1. rhombohedral ZrBaP$_{2}$ in R$\bar{3}$m, rhombohedral: HSE06 K$_{0}$ 76 GPa
2. triclinic Zn$_{4}$Cd$_{2}$Se$_{4}$STe in P1, triclinic, lattice fixed to that of Mg$_{2}$Zn$_{4}$Se$_{4}$STe: HSE06 calculated energy gap 2.27 eV